First-principles data

- a free-standing (-111) film of 6 cation layers cut from monoclinic (P21/c) ZrO2, bare, doped with 1 Ta for Zr and 1 N for O per 44 Å² cell, dopants in the middle layers: r²SCAN+rVV10 (remark: not checked against measurements) solution energy, taking up monoclinic TaON and giving off monoclinic ZrO2 0.514 eV per Ta, unsigned change in vacuum-level step relative to the undoped film 0.12 eV
- a free-standing (100) film of 6 cation layers cut from polar orthorhombic (Pca21) Hf0.5Zr0.5O2, polar axis c, Hf and Zr in alternate planes, 1×2 cell, bare, doped with 1 Ta for Hf and 1 N for O per 51 Å² cell, dopants in the middle layers: one-shot HSE06 on r²SCAN+rVV10 orbitals and geometries (remark: not checked against measurements; the doped film is only metastable) solution energy, taking up monoclinic TaON and giving off monoclinic HfO2 0.522 eV per Ta
- substrate-free HfO2 film with a thickness of 6 cation layers, cut parallel to the (001) plane of the polar Pca21 crystal, polar axis c, 1×2 cell, with 2 × (OH⁻ added on the positive face and H⁺ added on the negative face), doped with 1 Ta for Hf and 1 N for O per 52 Å² cell, dopants in the outermost cation layer at the polarization's negative face: PBEsol on r²SCAN+rVV10 geometries (remark: not checked against measurements) solution energy, taking up monoclinic TaON and giving off monoclinic HfO2 -0.530 eV per Ta